DFT results

At the PBE+D3(BJ) level, hexagonal Al$_2$TeSe [P-6m2] shows a calculated energy band gap of 0.85 eV.
At the MS2 level, orthorhombic Sb$_2$Te$_3$ [Pnma] (remark: doubtful: it includes the strain energy of another functional's geometry) shows a formation energy from the elements of -0.08 eV/atom. As measured, Sb2Te3 (rhombohedral, R-3m) has a formation enthalpy of -56.5 kJ/mol (298 K).